Formula; Space group; System; Functional; Remark; Surface formation energy [J m-2]
layered hexagonal MgMoN2; -; (10-12) slab; DFT-r2SCAN; may be polar; 2.98
Y5Si3C; P6_3/mcm, No. 193; (20-21) slab; DFT-r2SCAN; -; 1.20
BaInSe; P4/nmm, No. 129; (001) slab; r2SCAN+rVV10; -; 0.39
Bi5Ti2Ta15Nb2O54; P1, No. 1; (101) slab; DFT-r2SCAN; -; 1.01
BaW6O12; R-3; (10-11) surface; DFT-r2SCAN; may be polar; 1.15
indium orthophosphate (InPO4); P3_121, No. 152; (10-10) slab; DFT-r2SCAN; perhaps lowered by a distortion; 0.84
SrNb2Se4; P2_12_12_1, No. 19; (110) slab; DFT-r2SCAN; -; 0.76
Ta2Co3Al; P6_3/mmc, No. 194; (0001) slab; DFT-r2SCAN; -; 2.55
Cs15AgPd8I16Cl32; Imm2, No. 44; (100) slab; DFT-r2SCAN; -; 0.14
La2RuAl3; P6_3/mmc, No. 194; (11-22) slab; DFT-r2SCAN; -; 1.23
CsNi20N4; Cmmm; (010) surface; RPBE; -; 0.49
Ga4As2O9; Pmna; (010) surface; DFT-r2SCAN; -; 0.96
Mg2InVN4; I-42m, No. 121; (102) slab; r2SCAN+rVV10; -; 2.10
thallic arsenate (TlAsO4); Cmcm, No. 63; (111) slab; r2SCAN+rVV10; perhaps lowered by a distortion; 0.81
MnCo4Ge6; I-42m, No. 121; (213) slab; DFT-r2SCAN; -; 1.45
ScInS2; R-3m, No. 166; (0001) slab; r2SCAN+rVV10; -; 0.21